DFT results

At the Boltzmann equation in r2SCAN+rVV10 level, Sb2TeSe2 [R-3m] shows an average frequency-normalised phonon linewidth at room temperature (Boltzmann transport, r2SCAN) of 24.85 %.